At the DFT-r2SCAN level, a neutral oxygen vacancy defect (VO) (site 2 of 8) in triclinic Ge<sub>2</sub>SnSiO<sub>8</sub> [P1] (36-atom cell, from the pure elements) shows a defect formation energy of 3.2 eV.
At the SCC-DFTB (tight binding) level, a neutral silver interstitial (Ag<sub>i</sub>) in hexagonal close-packed Ag (36-atom cell, from the pure elements) shows a defect formation energy of 1.6 eV.
According to DFT-PBEsol, a neutral Cu interstitial in Na4SnO4 [P-1] (36-atom cell, from the pure elements) has a defect formation energy of 2.4 eV.
At the DFT-PBE level, a neutral phosphorus vacancy defect (VP) in monoclinic In<sub>2</sub>AlPAs<sub>2</sub> [Cm] (36-atom cell, from the pure elements) (remark: doubtful) shows a defect formation energy of 2.6 eV.
According to optB86b-vdW, a neutral sulfur vacancy defect (VS) in tetragonal PbS (lead sulfide) [I4/mmm] (under +2.25% of biaxial strain in the (001) plane, 32-atom cell, Pb-rich) (remark: doubtful: it includes the strain energy of another functional's geometry) has a defect formation energy of 1.3 eV.
At the PET-OMat-S (machine-learned potential) level, a neutral lithium interstitial defect (Li<sub>i</sub>) in monoclinic Sn<sub>3</sub>GeSi<sub>2</sub>N<sub>8</sub> [Pm] (28-atom cell, from the pure elements) shows a defect formation energy of -1.4 eV.
At the DFT-PBE level, a neutral oxygen interstitial defect (O<sub>i</sub>) in cubic Zr<sub>3</sub>Cu<sub>2</sub>Zn intermetallic [Fd-3m] (24-atom cell, from the pure elements) (remark: doubtful: it includes the strain energy of another functional's geometry) shows a defect formation energy of -6.2 eV.
According to DFT-PBE, a neutral Zn vacancy (next to 1 Se and 3 Te) in Zn2SeTe [R3m] (28-atom cell, from the pure elements) has a defect formation energy of 2.1 eV.
At the PET-OMat-S (machine-learned potential) level, a neutral ruthenium vacancy defect (VRu) in tetragonal ThRu<sub>2</sub> intermetallic [I4<sub>1</sub>/amd] (under +1% of biaxial strain in the (001) plane, 24-atom cell, Th-rich) shows a defect formation energy of 1.0 eV.
At the PET-OMat-S (machine-learned potential) level, a neutral H interstitial in Ge5Si3 [P3m1] (32-atom cell, Ge-rich) shows a defect formation energy of 1.2 eV.
According to DFT-PBE, a neutral tungsten vacancy defect (VW) in hexagonal WRh<sub>3</sub> intermetallic [P6<sub>3</sub>/mmc] (under +1% of biaxial strain in the (0001) plane, 24-atom cell, Rh-rich) has a defect formation energy of 1.7 eV.
At the MACE-MPA-0 (machine-learned potential) level, a neutral tungsten interstitial (W<sub>i</sub>) in trigonal ordered WSe<sub>0.5</sub>Te<sub>1.5</sub> [P3m1] (24-atom cell, from the pure elements) (remark: doubtful: it includes the strain energy of another functional's geometry) shows a defect formation energy of 3.3 eV.
At the DFT-r2SCAN level, a neutral sulfur vacancy defect (VS) (next to 3 Cd and 1 Mg) in trigonal CdMg<sub>3</sub>S<sub>3</sub>Te [P3m1] (32-atom cell, from the pure elements) shows a defect formation energy of 3.5 eV.
According to WC, a neutral aluminum-on-gallium antisite (AlGa) (site 3 of 3) in monoclinic In<sub>2</sub>Ga<sub>3</sub>AlN<sub>6</sub> (indium gallium aluminum nitride) [Pm] (24-atom cell, from the pure elements) (remark: doubtful: it includes the strain energy of another functional's geometry) has a defect formation energy of -1.6 eV.
According to PET-MAD-S 1.6 (machine-learned potential), a neutral Cu interstitial in GaAlN2 [P3m1] (under +2% of biaxial strain in the (0001) plane, 32-atom cell, from the pure elements) has a defect formation energy of 3.8 eV.
According to DFT-PBE, a neutral zinc vacancy defect (VZn) in rhombohedral ZnFe<sub>2</sub>HfO<sub>6</sub> (zinc iron hafnium oxide) [R3] (40-atom cell, from the pure elements) (remark: doubtful) has a defect formation energy of 2.7 eV.
According to PET-MAD-S 1.6 (machine-learned potential), a neutral boron vacancy defect (VB) in hexagonal YRu<sub>3</sub>B<sub>2</sub> (yttrium ruthenium boride) [P6/mmm] (36-atom cell, from the pure elements) has a defect formation energy of 2.2 eV.
According to MACE-MPA-0 (machine-learned potential), a neutral silicon-on-magnesium antisite (SiMg) (site 2 of 2) in trigonal Mg<sub>4</sub>GeSiO<sub>8</sub> [P3m1] (28-atom cell, from the pure elements) has a defect formation energy of 4.6 eV.
According to r²SCAN+D3(BJ)-ATM, a neutral Si-on-Mg antisite in MgSiO3 [R3c] (40-atom cell, from the pure elements) has a defect formation energy of 6.7 eV.
According to PET-OMAD-S (machine-learned potential), a neutral tin-on-selenium antisite (SnSe) in triclinic Pb<sub>5</sub>SnS<sub>4</sub>Se<sub>2</sub> [P-1] (24-atom cell, from the pure elements) has a defect formation energy of 2.1 eV.
At the PET-MAD-S 1.6 (machine-learned potential) level, a neutral copper vacancy defect (VCu) in a sheet of CuCdAsBr (36-atom cell, from the pure elements) shows a defect formation energy of 0.9 eV.
According to PBE+D3(BJ), a neutral tungsten-on-molybdenum antisite (WMo) (next to 3 S and 3 Se) in trigonal W<sub>2</sub>Mo<sub>2</sub>S<sub>3</sub>Se<sub>5</sub> [P3m1] (36-atom cell, from the pure elements) has a defect formation energy of 0.3 eV.
At the DFT-PBE level, a neutral gallium-on-zinc antisite (GaZn) in rhombohedral GaZnAlO<sub>4</sub> (gallium zinc aluminum oxide) [R3m] (28-atom cell, from the pure elements) (remark: doubtful: it includes the strain energy of another functional's geometry) shows a defect formation energy of 0.6 eV.
At the PBE+D3(BJ) level, a neutral antimony-on-tellurium antisite (SbTe) (next to 3 In, 2 Sb and 1 Te) in triclinic InSbTe<sub>3</sub> [P-1] (30-atom cell, from the pure elements) (remark: doubtful: it includes the strain energy of another functional's geometry) shows a defect formation energy of 0.5 eV.
According to DFT-PBE, a neutral niobium vacancy defect (VNb) in tetragonal NbW<sub>2</sub>Mo<sub>2</sub> intermetallic [I4mm] (25-atom cell, from the pure elements) has a defect formation energy of 4.4 eV.
According to vdW-DF-cx, a neutral iridium-on-palladium antisite (IrPd) (7-fold site) in monoclinic IrPd<sub>2</sub>NiGe<sub>2</sub> (iridium palladium nickel germanide) [P2<sub>1</sub>/m] (24-atom cell, from the pure elements) (remark: doubtful: it includes the strain energy of another functional's geometry) has a defect formation energy of 1.2 eV.
At the DFT-PBE level, a neutral germanium vacancy defect (VGe) (6-fold site) in monoclinic ordered GeS<sub>0.5</sub>Te<sub>0.5</sub> [Cm] (36-atom cell, from the pure elements) shows a defect formation energy of 0.7 eV.
According to r²SCAN+D3(BJ), a neutral tungsten vacancy defect (VW) in trigonal Hf<sub>2</sub>Nb<sub>3</sub>WN<sub>6</sub> (hafnium niobium tungsten nitride) [P3m1] (48-atom cell, from the pure elements) (remark: doubtful: it includes the strain energy of another functional's geometry) has a defect formation energy of -0.5 eV.
According to MACE-MPA-0 (machine-learned potential), a neutral nitrogen vacancy defect (VN) (next to 3 Ti and 3 Zr) in trigonal HfZrTiN<sub>3</sub> (hafnium zirconium titanium nitride) [P3m1] (24-atom cell, from the pure elements) has a defect formation energy of 2.8 eV.
According to DFT-PBE, a neutral barium vacancy defect (VBa) (site 2 of 2) in monoclinic Ba<sub>2</sub>YInTe<sub>5</sub> (barium yttrium indium telluride) [P2<sub>1</sub>] (36-atom cell, from the pure elements) has a defect formation energy of 5.5 eV.
According to DFT-r2SCAN, a neutral phosphorus-on-arsenic antisite (PAs) (site 1 of 2) in trigonal Al<sub>3</sub>PAs<sub>2</sub> [P3m1] (54-atom cell, from the pure elements) (remark: doubtful: it includes the strain energy of another functional's geometry) has a defect formation energy of -0.2 eV.
According to SevenNet-l3i5 (machine-learned potential), a neutral magnesium vacancy defect (VMg) (site 1 of 2) in orthorhombic ordered Mg<sub>0.75</sub>Zn<sub>0.25</sub>O [Cmmm] (32-atom cell, from the pure elements) has a defect formation energy of 7.1 eV.